Computed values

AM05 predicts that a neutral copper monovacancy in Al2CuPd (P4/mmm, #123) (32-atom supercell, referenced to the pure elements) (remark: doubtful: it includes the strain energy of another functional's geometry) has an E_form of 0.75 eV. LDA gives B2 cobalt aluminide a density of states N(E) averaged over approximately E_F ± 0.4 eV of 0.484 states/eV per atom. PBEsol+DMFT predicts that NiRh2S4 (I41/amd) has a maximum long-time d-shell magnetic moment in the paramagnetic phase of 0.208 Bohr magnetons and a largest instantaneous d-shell magnetic moment of 1.206 Bohr magnetons. RS-DDH gives a neutral O interstitial in Cd5S3Se2 (Imm2) (30-atom cell) a theoretical width of the largest electronic gap close to E_F of 1.650 eV and a theoretical E_gap (HOMO-LUMO) of 1.650 eV. PET-OMat-S (machine-learned potential) gives Bi2Ni2ZrMg (I-42d, #122) a volume per atom of 20.4 Å³/atom. LDA gives the neutral hydrogen interstitial in GeS (germanium monosulfide) (Amm2, #38) (Ge-rich environment, 24 atoms per supercell) (remark: doubtful: it includes the strain energy of another functional's geometry) an E_form of 0.37 eV. HSE06 gives a substitutional germanium impurity at the aluminum site in AlGaLa (P6_3/mmc, #194) (1 out of 8) a substitutional energy of -0.65 eV. PET-OMat-S (machine-learned potential) gives Cu7Ni2 (P-31m, #162) a Hill-averaged shear modulus G_H of 61.01 GPa, a Young's modulus E in the Hill approximation of 162.1 GPa, an elastic modulus C11 of 262.2 GPa, an elastic modulus C12 of 115.0 GPa, an elastic modulus C13 of 95.70 GPa and an elastic modulus C33 of 278.9 GPa. PBEsol+DMFT predicts that WNb2S6 (C2/m, #12) has a theoretical bandgap of 0.00 eV. r2SCAN+SOC gives a substitutional boron impurity at the tellurium site in Nb5Te4 (I4/m, #87) (1 out of 12) a density of states N(E) averaged over approximately E_F ± 0.4 eV of 0.541 states/eV per atom. SOGGA gives a (101) slab of Nb2TaSi2 (P4/mbm, #127) (film 12.3 angstroms in thickness) (remark: doubtful: it includes the strain energy of another functional's geometry) a specific surface energy of 2.90 J/m^2. LDA gives a substitutional tin impurity at the germanium site (site 7 of 7) in Ge7Si5C2 (R3m, #160) (1 out of 21) a density of states N(E) averaged over approximately E_F ± 0.4 eV of 0.091 states/eV per atom. SevenNet-l3i5 (machine-learned potential) gives neutral antisite magnesium on the gallium sublattice (4-fold site) in Ga4ZnMgO8 (C2/m, #12) (28-atom supercell, referenced to the pure elements) an E_form of 0.05 eV. WC gives the (110) surface of Ta4Rh5In (P4/mmm) (4.1 Å film) a theoretical bandgap of 0.00 eV. HSE06 gives a substitutional lead impurity at the gold site (site 2 of 3) in Au3ScO6 (P-1, #2) (4.76% Pb doping) a theoretical E_gap (HOMO-LUMO) of 1.192 eV, a net spin magnetization integrated over the cell of 1 Bohr magnetons and a maximum site-projected spin moment of 0.153 Bohr magnetons. WC predicts that TaCu2LiSe3S (Cm, #8) has a mixing energy relative to LiCu2TaSe4 and LiCu2TaS4 in the P-42m structure of -3.093 meV atom⁻¹. GGA-PBEsol gives a (100) slab of GaRh3 (I4/mmm, #139) (film 3.8 angstroms in thickness) a work function φ of 4.97 eV. HSE06 gives a (10-10) slab of IrLa (P6_3/mmc, #194) (film 7.7 angstroms in thickness) a work function φ of 2.02 eV. r²SCAN predicts that neutral antisite cobalt on the palladium sublattice in PdCo2 (P-62m, #189) (36-atom host supercell) has a density of states N(E) averaged over approximately E_F ± 0.4 eV of 0.792 states/eV per atom, a spin polarisation of the electronic states near the Fermi level of -65.51 %, a net spin magnetization integrated over the cell of 50.21 Bohr magnetons and a maximum site-projected spin moment of 2.035 Bohr magnetons. HSE06 predicts that a neutral oxygen monovacancy (3-fold site) in Li2SO4 (lithium sulphate) (Cmcm, #63) (42-atom host supercell) has a theoretical width of the largest electronic gap close to E_F of 7.458 eV and a theoretical E_gap (HOMO-LUMO) of 7.458 eV. GGA-PBEsol predicts that neutral antisite lanthanum on the cobalt sublattice in CoRu3La2 (R-3m, #166) (24-atom supercell, referenced to the pure elements) has an E_form of 1.05 eV. BEEF-vdW predicts that a neutral tungsten monovacancy (site 1 of 3) in W3Ta2S9Se (R3m, #160) (45-atom host supercell) has a density of states N(E) averaged over approximately E_F ± 0.4 eV of 0.383 states/eV per atom. GGA-PBEsol gives a neutral zinc self-interstitial in Ga3Zn4PdLa2 (P-4m2, #115) (30-atom host supercell) a density of states N(E) averaged over approximately E_F ± 0.4 eV of 0.417 states/eV per atom. r2SCAN+D3(BJ) predicts that S substituting for O (site 3 of 6) in BaLaZnNbO6 (P1) (1 in 24) has a theoretical width of the largest electronic gap close to E_F of 3.276 eV and a theoretical E_gap (HOMO-LUMO) of 3.276 eV. HSE06 predicts that a (10-10) slab of Au5Ba (P6/mmm, #191) (film 12.0 angstroms in thickness) has a work function φ of 4.56 eV. r2SCAN+SOC predicts that neutral antisite magnesium on the indium sublattice (site 1 of 2) in In3Rh4Mg (I4/mmm, #139) (32-atom host supercell) has a density of states N(E) averaged over approximately E_F ± 0.4 eV of 0.253 states/eV per atom. r²SCAN gives MnCoCaGe2 (I-4m2, #119) (remark: doubtful) a magnetic moment of 0.49 μB per atom. GGA-PBEsol predicts that a neutral niobium monovacancy (site 2 of 3) in PtNb7 (R-3m, #166) (Pt-rich environment, 32 atoms per supercell) has an E_form of 2.51 eV. MACE-MPA-0 (machine-learned potential) gives UCsO3Br (P2_1/m, #11) a Hill-averaged shear modulus G_H of 11.24 GPa, a Young's modulus E in the Hill approximation of 28.61 GPa, a max. Γ phonon freq. (computed cell) of 814.2 cm-1, a ν_VRH of 0.273, a speed of sound (longitudinal, polycrystalline) of 2.587 km s⁻¹ and a speed of sound (shear waves, polycrystal) of 1.445 km s⁻¹. PET-OMAD-S (machine-learned potential) gives AlZrSc2C (P4/mmm, #123) a compression modulus of 109 GPa. PBEsol+SOC predicts that a substitutional tungsten impurity at the antimony site in Sb2Se2Te (R-3m, #166) (1 out of 14) (remark: doubtful: the moment doesn't fit the electron count, so bands are partly filled on this k-mesh) has a net spin magnetization integrated over the cell of 2.754 Bohr magnetons, a maximum site-projected spin moment of 1.650 Bohr magnetons and a magnitude of the largest atomic orbital magnetic moment of 0.114 Bohr magnetons. GGA-PBEsol gives a (010) slab of CdRb2SbH (P2_1/m, #11) (film 7.1 angstroms in thickness) an E_vac − E_VBM of 2.90 eV.